Computed values

Calculations on ScTiAu2 in Pmm2, no. 25 (superlattice with a 1 + 1 repeat) with r2SCAN yield a density of states within about 0.4 eV of the Fermi level of 0.844 states/eV per atom, a spin polarisation near the Fermi level of 24.31 % and a largest spin moment on one atom of 1.280 μB.
With r2SCAN, we obtain for Ti2FeCoNi2GaAl in Pmm2, no. 25 (superlattice with a 1 + 1 repeat) a density of states within about 0.4 eV of the Fermi level of 0.384 states/eV per atom, a spin polarisation near the Fermi level of 58.13 % and a largest spin moment on one atom of 1.263 μB.
With r2SCAN, we obtain for Fe2RuRhPt2 in P4mm, no. 99 (superlattice with a 1 + 1 repeat) (remark: not the ground state) a density of states within about 0.4 eV of the Fermi level of 0.898 states/eV per atom, a spin polarisation near the Fermi level of -1.61 % and a largest spin moment on one atom of 3.304 μB.
Calculations on MoWB in P4/nbm (2 + 2 superlattice) with HSE06 yield a density of states within about 0.4 eV of the Fermi level of 0.442 states/eV per atom.
Calculations on HfTaO4 in P2/m, no. 10 with r²SCAN+D3(BJ) yield a density of states within about 0.4 eV of the Fermi level of 0.572 states/eV per atom.
Calculations on Pt10SnPb in Pmmm (1 + 1 superlattice) with MVS yield a density of states within about 0.4 eV of the Fermi level of 0.729 states/eV per atom.
With HSE03, we obtain for Ti6SnPb in Pm-3, no. 200 (superlattice with a 1 + 1 repeat) a density of states within about 0.4 eV of the Fermi level of 1.266 states/eV per atom.
With PBEsol, we obtain for NbRuCoPt in Pmmm, no. 47 a density of states within about 0.4 eV of the Fermi level of 0.790 states/eV per atom.
Calculations on LaYPt4Ga4 in P4mm (1 + 1 superlattice) with PBEsol+SOC yield a density of states within about 0.4 eV of the Fermi level of 0.568 states/eV per atom.
With mBEEF, we obtain for MnCoPtGa in F-43m, no. 216 a density of states within about 0.4 eV of the Fermi level of 0.290 states/eV per atom, a spin polarisation near the Fermi level of 34.47 % and a largest spin moment on one atom of 3.645 μB.
With PBEsol, we obtain for Ti8VMo in P4/m, no. 83 (superlattice with a 1 + 1 repeat) a density of states within about 0.4 eV of the Fermi level of 1.712 states/eV per atom.
With PBEsol, we obtain for ordered Sr0.5Ca0.5Pt2Sb2 in P4mm, no. 99 (superlattice with a 1 + 1 repeat) a density of states within about 0.4 eV of the Fermi level of 0.469 states/eV per atom.